According to r2SCAN, Sc4In2O9 (space group P-3c1) has a modulus of rigidity of 79 GPa and a modulus of elasticity of 208 GPa.
At the r2SCAN level, MnFe3Al4 (space group P4/mmm) shows a modulus of rigidity of 72 GPa and a modulus of elasticity of 182 GPa.
At the r2SCAN level, Y12Co6Cu (space group Im-3) shows a modulus of rigidity of 25 GPa and a modulus of elasticity of 64 GPa.
According to r2SCAN, Sc3Si5 (space group P-62m) has a modulus of rigidity of 78 GPa and a modulus of elasticity of 187 GPa.
At the r2SCAN level, MgNiGe (space group Pnma) shows a modulus of rigidity of 45 GPa and a modulus of elasticity of 119 GPa.
At the r2SCAN level, Sm2Fe5Co12C (space group C2/m) shows a modulus of rigidity of 60 GPa and a modulus of elasticity of 158 GPa.
According to r2SCAN, ScNiBC (space group P4/nmm) has a modulus of rigidity of 107 GPa and a modulus of elasticity of 270 GPa.
According to r2SCAN, CaGa2N2 (space group R-3m) has a modulus of rigidity of 100 GPa and a modulus of elasticity of 240 GPa.
At the r2SCAN level, ordered MgSiAs0.5P1.5 (space group C2) shows a modulus of rigidity of 36 GPa and a modulus of elasticity of 94 GPa.
According to r2SCAN+rVV10, stannic sulfide (space group P2_1/c) has a modulus of rigidity of 8 GPa and a modulus of elasticity of 19 GPa.
At the r2SCAN level, thorium monoselenide (space group Fm-3m) shows a modulus of rigidity of 30 GPa and a modulus of elasticity of 82 GPa.
At the r2SCAN level, Ag2MgGeSe4 (space group I-4) shows a modulus of rigidity of 14 GPa and a modulus of elasticity of 39 GPa.